Simulation summary

[DFT-PBEsol] WNb2AlC2 in P3m1: elastic constant C33 = 376.1 GPa, elastic constant C44 = 158.8 GPa, Poisson's ratio (Hill average) = 0.246, longitudinal speed of sound in a polycrystal = 6.787 km/s, transverse speed of sound in a polycrystal = 3.940 km/s, elastic Debye temperature = 555.4 K
[DFT-PBEsol] PbB2ZrO6 in R-3: elastic constant C33 = 106.7 GPa, elastic constant C44 = 35.35 GPa, Poisson's ratio (Hill average) = 0.321, longitudinal speed of sound in a polycrystal = 5.535 km/s, transverse speed of sound in a polycrystal = 2.840 km/s, elastic Debye temperature = 410.4 K
[DFT-PBEsol] SrPt2Zn3 in P6/mmm: elastic constant C33 = 228.0 GPa, elastic constant C44 = 47.57 GPa, Poisson's ratio (Hill average) = 0.313, longitudinal speed of sound in a polycrystal = 4.035 km/s, transverse speed of sound in a polycrystal = 2.106 km/s, elastic Debye temperature = 267.9 K
[DFT-PBEsol] YScInN3 in P3m1: elastic constant C33 = 343.2 GPa, elastic constant C44 = 89.10 GPa, Poisson's ratio (Hill average) = 0.260, longitudinal speed of sound in a polycrystal = 7.171 km/s, transverse speed of sound in a polycrystal = 4.084 km/s, elastic Debye temperature = 579.8 K
[DFT-PBEsol] CaAl2Si2 in P63/mmc: elastic constant C33 = 93.78 GPa, elastic constant C44 = 27.03 GPa, Poisson's ratio (Hill average) = 0.273, longitudinal speed of sound in a polycrystal = 6.729 km/s, transverse speed of sound in a polycrystal = 3.758 km/s, elastic Debye temperature = 454.2 K [experiment: CaAl2Si2 (CaAl2Si2 type, P-3m1): Debye temperature 390 K (calorimetric, relaxation calorimetry)]
[DFT (LDA)] NiAgAl4 in P4/mmm: elastic constant C33 = 147.7 GPa, elastic constant C44 = 53.54 GPa, Poisson's ratio (Hill average) = 0.314, longitudinal speed of sound in a polycrystal = 6.018 km/s, transverse speed of sound in a polycrystal = 3.132 km/s, elastic Debye temperature = 413.7 K
[DFT-r2SCAN] 2H-SiC, initial structure: wurtzite: elastic constant C33 = 577.4 GPa, elastic constant C44 = 165.8 GPa, energy relative to the P63mc structure = 3.99 meV/atom, Poisson's ratio (Hill average) = 0.157, Vickers hardness (empirical estimate) = 30.57 GPa, longitudinal speed of sound in a polycrystal = 12.43 km/s [experiment: SiC (6H, P63mc): Knoop hardness 2480 kgf/mm²; SiC (phase not stated): Poisson's ratio 0.14 (ceramic grade SiC-3), longitudinal speed of sound 12200 m/s (ceramic, density 3.1 g/cm3, acoustic microscopy pulse echo)]
[DFT-PBEsol] Hf2ZrNbN4 in P-6m2: elastic constant C33 = 551.0 GPa, elastic constant C44 = 134.3 GPa, Poisson's ratio (Hill average) = 0.260, longitudinal speed of sound in a polycrystal = 6.782 km/s, transverse speed of sound in a polycrystal = 3.864 km/s, elastic Debye temperature = 570.7 K
[DFT-HSE06] Nb4Ir in I4/m: elastic constant C33 = 332.8 GPa, elastic constant C44 = 64.84 GPa, Poisson's ratio (Hill average) = 0.339, longitudinal speed of sound in a polycrystal = 5.473 km/s, transverse speed of sound in a polycrystal = 2.704 km/s, elastic Debye temperature = 352.0 K
[DFT-PBEsol] Ti4CuZn in P4/mmm: elastic constant C33 = 150.2 GPa, elastic constant C44 = 100.2 GPa, Drude plasma energy (mean over directions) = 2.940 eV, Drude plasma energy (in the basal plane) = 3.169 eV, Drude plasma energy (along c) = 2.418 eV, resistivity times mean free path, ρλ (mean over directions) = 16.29 10⁻¹⁶ Ω m²
[DFT-PBEsol] W2TaMo3 in P4mm: elastic constant C33 = 495.8 GPa, elastic constant C44 = 112.5 GPa, Drude plasma energy (mean over directions) = 7.293 eV, Drude plasma energy (in the basal plane) = 7.396 eV, Drude plasma energy (along c) = 7.083 eV, resistivity times mean free path, ρλ (mean over directions) = 7.995 10⁻¹⁶ Ω m²
[DFT-PBEsol] YInSe2 in R3m: elastic constant C33 = 82.93 GPa, elastic constant C44 = 20.05 GPa, Poisson's ratio (Hill average) = 0.281, longitudinal speed of sound in a polycrystal = 3.557 km/s, transverse speed of sound in a polycrystal = 1.962 km/s, elastic Debye temperature = 216.1 K
[DFT-PBEsol] Mo6IrCu in P4/mmm: elastic constant C33 = 333.5 GPa, elastic constant C44 = 157.4 GPa, Poisson's ratio (Hill average) = 0.343, longitudinal speed of sound in a polycrystal = 5.837 km/s, transverse speed of sound in a polycrystal = 2.857 km/s, elastic Debye temperature = 390.5 K
[DFT-PBEsol] Zr3C2S in P63/mmc: elastic constant C33 = 349.2 GPa, elastic constant C44 = 151.8 GPa, Poisson's ratio (Hill average) = 0.220, longitudinal speed of sound in a polycrystal = 7.641 km/s, transverse speed of sound in a polycrystal = 4.581 km/s, elastic Debye temperature = 621.6 K
[DFT-r2SCAN] Sc3VP4 in P3m1: elastic constant C33 = 218.1 GPa, elastic constant C44 = 95.79 GPa, Poisson's ratio (Hill average) = 0.231, longitudinal speed of sound in a polycrystal = 7.655 km/s, transverse speed of sound in a polycrystal = 4.528 km/s, elastic Debye temperature = 574.7 K
[DFT-PBEsol] Ta5Pd in P4/mmm: elastic constant C33 = 279.2 GPa, elastic constant C44 = 72.64 GPa, Drude plasma energy (mean over directions) = 5.466 eV, Drude plasma energy (in the basal plane) = 5.997 eV, Drude plasma energy (along c) = 4.211 eV, resistivity times mean free path, ρλ (mean over directions) = 8.483 10⁻¹⁶ Ω m²